Computed values

We ran DFT (PBEsol) on the band of the Si-O stretch of OH bonded to Si (mixed with the motion of the slab's own bonds; the higher in wavenumber of 2 such; one mode per cell) at the reacting site after the step Mg-O-H* + HfCl4 → Mg-O-HfCl3* + HCl (earlier: MgCp2 binds at O-H and loses Cp as CpH, then H2O replaces the grafted group's Cp with OH, releasing CpH) on Q³ α-cristobalite SiO2(101) surface (4.9 SiOH nm⁻²) (1.6 nm² cell) (remark: not checked against measurements; the product may have lower forms) and found that its surface-normal component of the infrared intensity per cell is 10 km/mol.